Calculated properties

reaction SiH3CH3* → SiH2CH3* + H* on Ni-terminated δ-Ni2Si(100) (axes b < a < c) precovered with 2.9 CH2CHCH2 per nm², 1.05 nm² cell / r²SCAN+rVV10//rev-vdW-DF2 (remark: not checked against measurements; the layer rearranges into a higher form than its reference, and a lower one may exist) / reaction energy E_rxn, non-interacting separate adsorbates -0.19 eV
the reaction Al(CH3CH(CH2)CH3)3Cl* → Al(CH3CH(CH2)CH3)2Cl* + CH3CH(CH2)CH3* on Al/Ru-terminated RuAl(110) / harmonic transition-state theory on RPBE//rev-vdW-DF2 (remark: a lower path, on which other bonds change too, may exist) / log10(k_1/s⁻¹), forward step, T = 200 °C 6.5 / log10(k_1/s⁻¹), forward step, T = 300 °C 7.7 / log10(k_1/s⁻¹), forward step, T = 400 °C 8.6 / log10 of the reverse rate constant in s⁻¹ at 300 °C, per site at unit coverages -1.4
beta-gallium sesquioxide (C2/m), Zn_Ga-V_O associate, charge 0, spin 1/2, on the O site with 3 Ga at a mean 1.91 Å and the Ga site with 6 O at a mean 2.00 Å, about C1 symmetry, nucleus: O with 4 Ga at 1.88 to 2.07 Å, 1.88 Å from the atom with the most spin / HSE06 (remark: this charge is never the stable one) / local p-channel spin population (PAW-sphere projection) 0.031 electrons
amorphous 2:1:2 indium-gallium-zinc oxide, O atom (bonded to 2 In and 1 Zn; to 2 In, 1 Ga and 1 Zn without the defect; 3.52 Å from the defect) at interstitial H (charge +1; as a hydroxyl; nearest metals In at 2.6 Å, In at 2.7 Å, Ga at 2.7 Å, In at 2.8 Å and In at 3.0 Å) / LAK on r²SCAN geometries (remark: such values missed their lab check; a learned potential made the glass) / ¹⁷O quadrupole coupling constant (C_Q) 3.43 MHz
hydroxylated α-Al2O3(0001), with 15.3 bridging OH per nm², C atom (in CH3In; bonded to 3 H and In) of the adsorbed product of the step O-H* + O-InMe2* → (O)2InMe* + CH4 (earlier: InMe3 binds at O-H and loses Me as CH4), coverage 0.73 per nm² / r²SCAN+rVV10 (remark: the product may have lower forms) / carbon–hydrogen bond length 1.09 Å / carbon–indium bond length 2.14 Å / height above the topmost non-hydrogen atom of the adsorbate-free surface 3.2 Å
wurtzite GaN with Zn on 4.17% of the cation sites and Ge on 4.17% of the cation sites, stress-free, one quasi-random Ga44Zn2Ge2N48 cell, lowest unconstrained path found for polarization reversal in 48 formula units / r2SCAN (remark: not checked against measurements) / energy barrier to polarisation reversal, ΔE_b 115.2 meV per formula unit
H3PO4-mediated hydrolytic Ge–Ge scission of GeH(GeH3)2-GeH3, a cluster model for germanium, in water, 3 further explicit waters, etchant at 1 mol/L, direct path with no adduct / PBE0-D3(BJ)/SMD//B3LYP-D4 (remark: this method missed its lab check; no saddle was found, so a constrained structure stands in for it) / free energy of TS1 (forming Ge-O, breaking Ge-Ge) relative to isolated reactants at 25 °C 187.4 kJ/mol
monoclinic hafnium(IV) oxide, Mg_Hf-Cu_i associate, charge -1 / r2SCAN (remark: such values missed their lab check) / initial-state O 1s BE shift vs. the perfect crystal (avg. of 2 atoms, 1.8 Å from defect center) -0.38 eV / O 1s initial-state CLS (binding-energy scale, perfect-crystal reference) of one atom at a distance of 1.9 Å from the defect centre -0.19 eV / O 1s initial-state CLS (binding-energy scale, perfect-crystal reference) of one atom at a distance of 2.5 Å from the defect centre -0.75 eV / initial-state O 1s BE shift vs. pristine bulk (one atom at 2.8 Å from the defect center, lower-valued of 2 distinct environments there) -0.65 eV / O 1s BE(defective) − BE(pristine), initial state only, single atom, higher-valued of 2 kinds of site at 2.8 Å from the defect centre -0.44 eV / O 1s initial-state CLS (binding-energy scale, perfect-crystal reference) of one atom at a distance of 3.0 Å from the defect centre 0.32 eV
(101)-oriented α-cristobalite SiO2 with 4.9 × 10¹⁴ surface NH2 groups/cm², Cl atom (no bond to the surface; accepting 3 H bonds from N) of reacted HCl (split into Cl (with no bond to the surface) and H (on N)), coverage 0.61 per nm² / HSE06 ΔSCF on r²SCAN+rVV10 geometries (remark: its lab check passed, but had no case like this; one of several forms of this termination; the surface is metastable, as it has a lower form; other products may be lower) / E_B(Cl 2p3/2) (adsorbate-free surface E_vac = 0, calibrated to one experimental line) 201.28 eV
otherwise clean GaAs(111)A-2×2, reaction C2H5* + H* → C2H6(g) (recombinative desorption) at two bonded surface atoms (Ga-C2H5 and As-H), 1.66 nm² cell / HSE06-D3(BJ)//r²SCAN+rVV10 (remark: r2SCAN+rVV10 missed its lab check on barriers; a higher saddle may lie on the way) / E_a 1.48 eV / reverse reaction barrier relative to the adsorbed product state 2.13 eV
clean rutile TiO2(110) surface, surface Ti atom (bonded to H and 5 O; 1.0 Å below the adsorbate-free surface's top heavy atom) beside the adsorbed product of the step H2 → H* + H* (H2 dissociates at a bond to H), coverage 0.87 per nm² / r²SCAN ΔSCF on r²SCAN+rVV10 geometries (remark: the product may have lower forms; less sure, as electrons probably drifted into a level that the hole pulls down; less sure for a transition metal in a compound) / ΔBE(Ti 2p3/2) vs. the substrate peak -0.25 eV / final-state contribution to the Ti 2p3/2 core-level shift relative to the substrate peak 0.17 eV
Re_6/h-BN monolayer, lowest form found, unreacted with the surface / PBEsol (remark: the same calculation in r2SCAN+rVV10 missed its lab check) / per-atom dissociation energy of the supported cluster into isolated adatoms 5.13 eV / E_detach (one atom to an isolated adatom) 7.87 eV / E/atom above the bulk metal 3.55 eV / mean adsorption energy per atom relative to free atoms (positive = exothermic) 5.23 eV / ΔE of fission into supported clusters of size 4 and 2 8.93 eV / ΔE of fission into supported clusters of size 3 and 3 9.86 eV
ordered Ga0.875Al0.125As (F-43m), point defect Sb_Al, an ordered alloy / r²SCAN with HSE06 band edges (remark: a further charge may be stable) / most positive stable charge state 2 e / lowest value of q among the stable charge states 0.00 e
bimolecular oxidative-addition reaction between Ni(CO)3(g) and SiHCl3(g) producing NiH(SiCl3)(CO)3(g) / ωB97X-D3(BJ) (remark: the bond is only partly broken in the product) / d(Si–H) of the broken bond in the product 1.65 Å / Si–H Mayer bond order in the product (broken bond) 0.55 / Ni-Si distance in the product (new bond) 2.28 Å / Mayer bond order (MBO) of the newly formed Ni–Si bond in the product 0.62 / Ni-H distance in the product (new bond) 1.54 Å / Mayer bond order (MBO) of the newly formed Ni–H bond in the product 0.42
(110)-oriented tungsten with 10.6 × 10¹⁴ hydrogen atoms/cm² added to its bare surface, recoil ejection of WH from the surface, kick along the outward normal to the group WH as a whole with ligands that it shared with its neighbours, which has 10 W-W, 2 W-H and 2 H-W bonds to the surface and whose W lies 1.06 Å below the highest atom, 0.85 nm² cell at 0 K, one trajectory after a recoil of 11.46 eV / r²SCAN molecular dynamics / potential energy gain after 16.19 fs 1.40 eV / potential energy gain after 31.59 fs 3.09 eV / potential energy gain after 50.38 fs 4.81 eV / potential energy gain after 70.54 fs 6.57 eV / potential energy gain after 96.57 fs 8.09 eV / potential energy gain after 129.9 fs 9.32 eV
monoclinic zirconium(IV) oxide (P21/c), point defect W_Zr, charge 0, spin 1, about C1 symmetry, nucleus: Zr with 7 O at 2.05 to 2.28 Å, 3.44 Å from the atom with the most spin / PBEsol on HSE06 geometries / Voronoi spin population of the atom 0.016 electrons